Computed values

* Ga4P3As (space group R-3m), neutral antisite Ga on the P sublattice, 32-atom host supercell: PBEsol+D3(BJ) computed E_gap (HOMO-LUMO) 0.000 eV
* Ge2STe (space group Pm), P substituting for S, 12.5% P: LDA computed E_gap (HOMO-LUMO) 0.000 eV